Cl/Cu(110) with 11.2 Cl atoms nm⁻² adsorbed on the originally clean surface, reaction Cl(g) → Cl(surface), lateral cell area of 0.72 nm²
functional: r²SCAN+rVV10
remark: this method missed its lab check; a rebuilt layer, which a real surface needn't reach
average ΔE of reaction over the coverage range from zero to the present coverage: -3.30 eV

the reaction NbCp(CO)4* → Nb(CO)4* + (Cp)* on Si-terminated NbSi2(10-12)
functional: RPBE//rev-vdW-DF2
remark: the barrier may be far too high, as the path may not begin at the reactant's lowest pose
E_TS − E(gas-phase reactant): 1.65 eV

zinc-blende GaAs in F-43m, Mn on Ga's site, net spin 4 μB at charge 0 and 5 μB at charge -1
functional: HISS
remark: depends on the cell's size
mass-weighted structural difference ΔQ = (Σ m_i ΔR_i²)^½ between charge states 0 and -1: 1.05 amu^½ Å
max. atomic displacement, 0/-1: 0.04 Å

the aqueous cleavage of the Si-C bond of Si(OH)F2-CH3 (a cluster model of a low-k organosilicate) by acid hydrolysis with H3O⁺, 3 further explicit waters, etchant at 1 mol/L, an alternative to the lowest path found, associative path
functional: DLPNO-CCSD(T)/CBS//B3LYP-D4 plus ωB97M-V/SMD solvation
remark: this method missed its lab check; probably too high, as the hydronium must stay beside the bond
effective activation Gibbs energy at 25 °C (maximum rise above the lowest preceding minimum, reactants included): 207.7 kJ/mol

single hydrogen atom at an oxygen vacancy site in amorphous In-Ga-Zn oxide, cation ratio In:Ga:Zn = 3:1:2, site mean
functional: r2SCAN
remark: a learned potential made the glass; not checked against measurements; in r2SCAN it would probably ionise first at some sites
minimum barrier for a single hop converting M–H to hydroxyl, q = +1: 1.24 eV
smallest activation energy for an elementary H jump between metal cations, charge state +1: 1.56 eV

O3 adsorbed on bare Si0.5Ge0.5(100), with buckled dimers (p(2×2)), coverage 0.82 per nm², reacted: split into 3 × O (on Si), 2 O-O bonds opened
functional: HSE06-D3//r²SCAN+rVV10
remark: the same calculation in r2SCAN+rVV10 missed its lab check; one random arrangement of the alloy; other products may be lower
reaction energy for chemisorption from the gas, with reaction at the surface (negative = exothermic): -12.92 eV

gas-phase dissociative ionization e⁻ + MoOCl(OtBu) → MoO(OtBu)⁺ + Cl + 2 e⁻
functional: r²SCAN-D4//ωB97X-D3(BJ)
remark: not checked against measurements
thermochemical threshold E_th(0 K): 11.87 eV

hydroxylated m-HfO2(-111) slab with 2.3 singly coordinated and 2.3 bridge-bonded OH groups per nm² of surface, surface Hf atom (bonded to 6 O, and to O of the adsorbate; 1.8 Å below the adsorbate-free surface's top heavy atom) beside intact adsorbed EtOH, adsorption density 0.76 nm⁻²
functional: HSE06 ΔSCF on r²SCAN+rVV10 geometries
remark: its lab check passed, but had no case like this; less sure for a transition metal in a compound
E_B(Hf 4f7/2) − E_B(substrate Hf 4f7/2): 0.18 eV

O2 on a (2×1)-O overlayer at threefold hollows on W(110), θ_O = 1/2 ML, molecular adsorption, coverage 0.88 nm⁻²
functional: r²SCAN+rVV10
remark: a lower site may have been missed; at best metastable, as a reacted form is lower in r2SCAN+rVV10
deformation energy of the substrate: 0.31 eV
ΔE_def of the adsorbate: 1.75 eV
interaction energy (E_int) of the distorted fragments, adsorbate and surface: -5.22 eV
nonlocal vdW term of the adsorption energy: -0.23 eV
change in zero-point energy upon adsorption: 0.05 eV
highest harmonic ν̃ of the adsorbate: 616 cm-1

wurtzite zinc(II) oxide in #186, Si–vacancy defect pair (Si(Zn)–V(Zn)), charge +2, spin 1, about Cs symmetry, nucleus: O with 4 Zn at 1.95 to 1.98 Å, 3.03 Å from the atom with the most spin, mean of 2 alike
functional: PBEsol on HSE06 geometries
isotropic ¹⁷O hyperfine constant A_iso: -0.40 MHz
oxygen-17 anisotropic hyperfine constant b, defined by A∥ = a + 2b: -3.21 MHz
¹⁷O nuclear quadrupole coupling e²Qq/h: -0.59 MHz
Voronoi spin population of the atom: 0.045 electrons

Σ73 (661)[1-10] symmetric tilt grain boundary in fcc Al
functional: LAK + Landauer transport
remark: the same calculation in r2SCAN missed its lab check
specific resistance: 0.289 fΩ m²
mean electron reflection probability: 27.9 %
Landauer G/A: 0.9672 ×10¹⁵ S/m²

(11-22)[1-100] symmetrical tilt boundary in hexagonal close-packed hafnium
functional: PBEsol with spin–orbit coupling + Landauer transport
remark: the same calculation in r2SCAN missed its lab check
specific resistance: 3.10 fΩ m²
mean electron reflection probability: 62.2 %
Landauer G/A: 0.2007 ×10¹⁵ S/m²